DFT results

rev-vdW-DF2 gives SiH2F(ads) on Si-terminated WSi2(112), tetragonal phase (remark: this method missed its lab check; some starts fell apart, so it may be short-lived) a formation energy taking HF(g), SiH4(g) and H2(g) as reference states of -1.92 eV.
rev-vdW-DF2 predicts that CH3C* on Al/Rh-terminated RhAl(110) (remark: this method missed its lab check) has a formation energy relative to CH4(g) and H2(g) of 2.18 eV.